{"formula": "ReO3-type WO3", "case": "-4.5% strain applied along the [001] axis", "xc": "GW (G₀W₀@PBE)", "calculated bandgap energy [eV]": 0.86, "measured": "WO3 (P21/c): band gap 2.8 eV (n-type)"}
{"formula": "RbF", "sg": "No. 225", "case": "+2% strain along the [110] axis, no transverse cell relaxation", "xc": "LDA", "lowest zone-center optical phonon frequency (negative if imaginary) [cm⁻¹]": 158.6, "ε∞ (isotropic average)": 2.211, "directionally averaged long-wavelength refractive index": 1.487, "measured": "unstrained RbF (Fm-3m): electronic permittivity 1.95 (square of refractive index, labelled sodium D line), refractive index 1.346 (at 10000 nm)"}
{"formula": "Zr2PbSrO6", "sg": "No. 25", "xc": "HSE06@PBE", "calculated Eg (direct) [eV]": 5.018}
{"formula": "CdI2", "case": "sheet", "xc": "PBEsol+D3", "remark": "without LO-TO splitting", "ω_max(Γ) [cm⁻¹]": 163}
{"formula": "D019 Ti3Ga", "sg": "P63/mmc", "case": "+1.5% uniaxial strain along [11-20]", "xc": "PET-MAD-S 1.6+D3(BJ) (machine-learned potential)", "strain-induced change in total energy [meV atom⁻¹]": 1.289, "σ (uniaxial, tension positive) [GPa]": 1.816}
{"formula": "BiPtLu", "sg": "No. 131", "xc": "PET-OMAD-S (machine-learned potential)", "atomic volume [Å³ per atom]": 24.7}
{"formula": "In", "sg": "No. 220", "xc": "r2SCAN", "cell length a [angstrom]": 6.828, "density ρ [g/cm3]": 7.186, "mean nearest-neighbor separation [angstrom]": 3.194, "minimum first-shell coordination distance d_min of In [angstrom]": 3.194, "largest In–ligand distance in the first coordination shell [angstrom]": 3.194, "measured": "In (face-centered tetragonal, I4/mmm): density 7.28 g/cm³ (293 K)"}
{"formula": "PbGe2", "sg": "P-3m1", "xc": "LDA", "atomic volume [Å³ per atom]": 26.7}
{"formula": "HfGeTi2O8", "sg": "No. 89", "xc": "MACE-MPA-0 (machine-learned potential)", "atomic volume [Å³ per atom]": 10.0}
{"formula": "SiO2", "sg": "P6422", "xc": "LDA", "cell length a [angstrom]": 5.026, "c-axis length [angstrom]": 5.512, "density ρ [g/cm3]": 2.482, "mean nearest-neighbor separation [angstrom]": 1.599, "shortest interatomic distance involving Si [angstrom]": 1.599, "measured": "a = 5.01, c = 5.47 Å (β-quartz), density 2.533 g/cm³ (β-quartz)"}
{"formula": "AuCa2Ge", "sg": "No. 38", "xc": "LAK", "remark": "doubtful: it includes the strain energy of another functional's geometry", "E_f [eV atom⁻¹]": -0.63}
{"formula": "V3Li3S5Se", "sg": "No. 8", "case": "+0.75% biaxial strain parallel to (001)", "xc": "PBEsol", "average DOS within approximately ±0.4 eV of the Fermi level [states/eV per atom]": 0.501, "strain-induced change in total energy [meV atom⁻¹]": 0.771, "average in-plane stress (tensile positive) [GPa]": 1.141}